First-principles data

formula	symmetry	system	method	result
K3NaPt2As4	Pmmn	-	HSE06	calculated bandgap 0.8 eV
full-Heusler YPd2Sb	-	(111) surface	r²SCAN+rVV10	surface energy σ 1.3 J/m2